Calculated properties

At the DFT-PBE level, Mg7O8Zn [No. 65] (under uniaxial strain of -1.5% in the [100] direction) (remark: doubtful) shows a reciprocal of the direction-averaged inverse hole effective mass of 1.797 m0.
At the DFT-PBEsol level, Al4AsP3 [No. 6] shows a ΔH_f of -0.54 eV/atom.